Calculated properties

We ran B3LYP-D4/C-PCM on the second intermediate in the aqueous cleavage of the Si-H bond of Si(CH3)3-H (a cluster model of hydrogen-rich SiC or SiCO) by OH⁻ (3 further explicit waters, etchant at 1 mol/L, associative path; at this point: with the bond broken and a new group on the center) and found that its internuclear distance of the scissile Si–H bond to the leaving group is 3.531 Å, its interatomic distance between Si and O in the new bond is 1.674 Å and its ∠(new ligand–central atom–leaving group) is 38 deg. When Re at the Ga position in wurtzite GaN [#186] (charge +2, spin 1, about C3v symmetry, nucleus: Ga with 4 N at 1.93 to 2.03 Å, 3.27 Å from the atom with the most spin, mean of 3 alike) is calculated with DD-PBE0 on HSE06 geometries, the ⁶⁹Ga nuclear quadrupole coupling eQV_zz/h is 26.5 MHz and the spin-up minus spin-down electron count in the atom's Voronoi cell is 0.014 electrons. When Si-site Ga in the core of the 90° Si-core Shockley partial in cubic C1 Si1 [#216] (Burgers vector 1/6⟨112⟩, line along ⟨110⟩, glide plane (111), core structure: glide set, with the double-period reconstruction, one defect per 12.3 Å of line) is calculated with r2SCAN (remark: not checked against measurements), the charge transition level ε(+1/0) at the dislocation core, relative to the bulk VBM is 1.01 eV, the charge transition level ε(0/-1) at the dislocation core, relative to the bulk VBM is 1.01 eV and the Fermi level above the bulk VBM at which the defect in the bulk changes between charge states 0 and -1 is 0.17 eV. When heavily doped InAs (F-43m) with 3.12% substitution of In by Hg ([Hg] = 5.6×10²⁰ cm⁻³) (periodic impurity array (q = 0), undoped r2SCAN+rVV10 latt. params., w/o SOC) is calculated with HSE06 on r2SCAN geometries (remark: this method missed its lab check), the increase in the optical gap ΔE<sub>g</sub>,opt is 0.299 eV, the m*<sub>opt</sub> (holes) is 0.446 m0 and the unscreened free-carrier plasma energy is 1.31 eV. When a C atom (in C7H9Ru; bonded to 3 C and Ru) of the adsorbed product of the step Ru(EtCp)2 → Ru(EtCp)* + EtCp* on bare Ir(111) (coverage 0.98 per nm²) is calculated with r2SCAN+rVV10 (remark: the product may have lower forms), the minimum C–C bond length is 1.42 Å, the length of the longest carbon–carbon bond is 1.49 Å, the C-Ru bond distance is 2.29 Å and the perpendicular height above the outermost heavy atom of the adsorbate-free substrate is 3.7 Å. We ran binary-encounter-Bethe (BEB) theory on G0W0 levels//ωB97X-D3(BJ) on gaseous ZnEt2(NCMe) (name: (acetonitrile)diethylzinc) (remark: not checked against measurements) and found that its total ionization cross section at an incident electron energy of 10 eV is 0.479 Å², its total ionization cross section at an incident electron energy of 12 eV is 1.23 Å², its total ionization cross section at an incident electron energy of 15 eV is 3.58 Å², its total ionization cross section at an incident electron energy of 20 eV is 8.29 Å², its total ionization cross section at an incident electron energy of 30 eV is 15.3 Å² and its total ionization cross section at an incident electron energy of 50 eV is 21.1 Å². When N at the O position complexed with C at the O position in corundum (Al<sub>2</sub>O<sub>3</sub>) (lowest-energy structure taken separately for each charge) is calculated with HSE06 (remark: the supercell may bias an open shell's anisotropy; not checked against measurements), the defect level E(0/-1) − E<sub>v</sub>, hydrostatic strain with ΔV/V₀ = -1.5% is 4.250 eV, the defect level E(0/-1) − E<sub>v</sub>, hydrostatic strain with ΔV/V₀ = +1.5% is 4.203 eV, the Fermi level above E<sub>V</sub> at which the stable charge state changes between 0 and -1, with -2% biaxial strain in the (001) plane is 4.296 eV, the Fermi level above E<sub>V</sub> at which the stable charge state changes between 0 and -1, with +2% biaxial strain in the (001) plane is 3.962 eV, the defect level E(0/-1) − E<sub>v</sub> in the most stable orientation, uniaxially stressed along [100] to -1% strain is 4.216 eV and the defect level E(0/-1) − E<sub>v</sub> in the most stable orientation, uniaxially stressed along [100] to +1% strain is 4.169 eV. When an O atom (bonded to 3 In at 2.06 to 2.13 Å) in a-InGaZnO<sub>4</sub> model prepared by cooling at 3 K/ps (sample 6, generated by quenching, no defect introduced) is calculated with LAK on r2SCAN geometries (remark: such values missed their lab check; a learned potential made the glass), the nuclear quadrupole coupling constant C_Q of ¹⁷O is 4.19 MHz.